Calculated properties

1. monoclinic MgGaAlO4 in C2/m, Sn atom occupying a Ga lattice site, substituted fraction x = 1/6: r²SCAN+D3(BJ)-ATM (remark: doubtful: the moment doesn't fit the electron count, so bands are partly filled on this k-mesh) total magnetization of the cell 0.778 μ_B, maximum spin magnetic moment on a single atom 0.155 μ_B
2. monoclinic Na5NpO6 in C2/m, Cl atom occupying an O lattice site (site 1 of 2), substituted fraction x = 1/18: r²SCAN-L total magnetization of the cell 0.999 μ_B, maximum spin magnetic moment on a single atom 1.061 μ_B
3. cadmoselite (CdSe), Nb atom occupying a Cd lattice site, x_Nb = 12.5%: DFT-r2SCAN (remark: doubtful: the moment doesn't fit the electron count, so bands are partly filled on this k-mesh) total magnetization of the cell 2.594 μ_B, maximum spin magnetic moment on a single atom 1.726 μ_B
4. tetragonal ordered Mg0.4Cd0.2Zn0.4Te in I-4m2, Bi atom occupying a Mg lattice site, substituted fraction x = 1/6: DFT-r2SCAN total magnetization of the cell 1 μ_B, maximum spin magnetic moment on a single atom 0.360 μ_B
5. tetragonal V2Pt9Ag in P4/mmm, Ni atom occupying a Pt lattice site (site 1 of 4), substituted fraction x = 1/18: DFT-r2SCAN (remark: doubtful) total magnetization of the cell 5.534 μ_B
6. rhombohedral ScCr2AlS6 in R3, Cd atom occupying an Al lattice site, substituted fraction x = 1/4: BEEF-vdW total magnetization of the cell 23 μ_B, maximum spin magnetic moment on a single atom 2.884 μ_B
7. orthorhombic Ag2FeSnS4 in Fmm2, Ge atom occupying a Sn lattice site, substituted fraction x = 1/4: DFT-PBEsol total magnetization of the cell 0.000 μ_B, maximum spin magnetic moment on a single atom 3.002 μ_B
8. trigonal BaCu2GeS4 in P3_121, neutral H in an interstitial position, simulation box of 24 atoms: rev-vdW-DF2 (remark: doubtful: the moment doesn't fit the electron count, so bands are partly filled on this k-mesh) total magnetization of the cell 0.679 μ_B, maximum spin magnetic moment on a single atom 0.128 μ_B
9. hexagonal Sr2CoCuP2 in P-6m2, neutral antisite P on the Cu sublattice, simulation box of 24 atoms: r²SCAN+rVV10 (remark: doubtful) total magnetization of the cell 4.846 μ_B
10. monoclinic ZnMoO4 in P2/c, Br atom occupying an O lattice site (2-fold site), substituted fraction x = 1/16: DFT-r2SCAN (remark: doubtful: it relaxed to a cell whose proportions differ from the given one's by over 8%) total magnetization of the cell 1 μ_B, maximum spin magnetic moment on a single atom 0.479 μ_B
11. tetragonal Ba2Ca2PBiO in I4mm, neutral P-site vacancy, simulation box of 35 atoms: AM05 (remark: doubtful) total magnetization of the cell 0.000 μ_B, maximum spin magnetic moment on a single atom 0.000 μ_B
12. tetragonal KBH4, Sn atom occupying a B lattice site, substituted fraction x = 1/8: r²SCAN+D3(BJ) total magnetization of the cell 1 μ_B, maximum spin magnetic moment on a single atom 0.036 μ_B
13. SrCaMgPAs in Cmc21, Si substituting for P, 1 in 6: DFT-PBEsol (remark: doubtful: the moment doesn't fit the electron count, so bands are partly filled on this k-mesh) total magnetization of the cell 0.789 μ_B, maximum spin magnetic moment on a single atom 0.199 μ_B
14. trigonal ordered Zr0.5Ti0.5SnSe4 in P3m1, neutral Se-site vacancy (site 8 of 8), simulation box of 48 atoms: r²SCAN+D3(BJ)-ATM (remark: doubtful: the moment doesn't fit the electron count, so bands are partly filled on this k-mesh) total magnetization of the cell 1.373 μ_B, maximum spin magnetic moment on a single atom 0.198 μ_B
15. monoclinic LiFeSiO4 in Pc, neutral O-site vacancy (site 3 of 4), simulation box of 28 atoms: DFT-r2SCAN (remark: doubtful) total magnetization of the cell 20 μ_B
16. PbVAsO6 in P312, neutral O vacancy, 27-atom cell: DFT-PBEsol total magnetization of the cell 2 μ_B, maximum spin magnetic moment on a single atom 0.548 μ_B
17. monoclinic Cu2CoSiO5 in C2/m, Cr atom occupying a Co lattice site, substituted fraction x = 1/4: DFT-r2SCAN total magnetization of the cell 19 μ_B, maximum spin magnetic moment on a single atom 2.652 μ_B
18. tetragonal Hf3Ge2 in P4/mbm, Mn atom occupying a Ge lattice site, substituted fraction x = 1/12: DFT-HSE06 (remark: doubtful) total magnetization of the cell 3.096 μ_B
19. K2NiF4-type Ca2SiO4, Ir atom occupying a Ca lattice site, substituted fraction x = 1/10: DFT-r2SCAN total magnetization of the cell 1 μ_B, maximum spin magnetic moment on a single atom 0.824 μ_B
20. monoclinic Cd3AsI3 in Pm, Ge atom occupying an As lattice site, substituted fraction x = 1/4: AM05 (remark: doubtful) total magnetization of the cell 0.332 μ_B, maximum spin magnetic moment on a single atom 0.106 μ_B
21. Ca3V2O8 in C2/m, Mg substituting for V, 1 in 8: DFT-r2SCAN total magnetization of the cell 3 μ_B, maximum spin magnetic moment on a single atom 0.777 μ_B
22. FeIr3 in P4/mmm, Sb substituting for Ir (site 2 of 2), 1 in 24: DFT-HSE06 (remark: doubtful) total magnetization of the cell 1.989 μ_B
23. hexagonal CsGdS2 in P6_3/mmc, neutral Gd-site vacancy, simulation box of 32 atoms: PBEsol+SOC (remark: doubtful: the run may have ended in a false, metastable or unconverged electronic or spin state) total magnetization of the cell 45.7 μ_B
24. triclinic In2SiO5 in P-1, Pb atom occupying an In lattice site (site 4 of 4), substituted fraction x = 1/8: HLE16 total magnetization of the cell 1 μ_B, maximum spin magnetic moment on a single atom 0.278 μ_B
25. orthorhombic Na2MgAlF7 in Imma, O atom occupying a F lattice site (next to 1 Al), substituted fraction x = 1/28: DFT-PBEsol total magnetization of the cell 1 μ_B, maximum spin magnetic moment on a single atom 0.785 μ_B
26. monoclinic ordered Sn0.25Ge0.5Si0.25Se2 in P2, Cl atom occupying a Se lattice site (next to 1 Si and 1 Sn), substituted fraction x = 1/16: DFT-r2SCAN total magnetization of the cell 1 μ_B, maximum spin magnetic moment on a single atom 0.214 μ_B
27. monoclinic Cd2HgS3 in Cm, Cu atom occupying a Cd lattice site (site 4 of 4), substituted fraction x = 1/12: DFT-r2SCAN (remark: doubtful: the moment doesn't fit the electron count, so bands are partly filled on this k-mesh) total magnetization of the cell 0.750 μ_B, maximum spin magnetic moment on a single atom 0.275 μ_B
28. MnGa2O4 in I-4, neutral Ga vacancy (site 1 of 2), 35-atom cell: r²SCAN+rVV10 total magnetization of the cell 22 μ_B, maximum spin magnetic moment on a single atom 4.215 μ_B
29. CsK3Au2Sb2 in Pm, neutral K vacancy (site 2 of 3), 32-atom cell: DFT-PBEsol total magnetization of the cell 1 μ_B, maximum spin magnetic moment on a single atom 0.072 μ_B
30. trigonal Sn3SeTe2 in P-3m1, Cl atom occupying a Se lattice site, substituted fraction x = 1/4: MS-PBEl (remark: doubtful: the moment doesn't fit the electron count, so bands are partly filled on this k-mesh) total magnetization of the cell 0.554 μ_B, maximum spin magnetic moment on a single atom 0.027 μ_B
31. trigonal CsMnCrF6 in P312, neutral Li in an interstitial position, simulation box of 27 atoms: rSCAN total magnetization of the cell 25 μ_B, maximum spin magnetic moment on a single atom 4.604 μ_B
32. rhombohedral Cr7Ge in R-3m, two solute atoms near each other: DFT-r2SCAN total magnetization of the cell 0.000 μ_B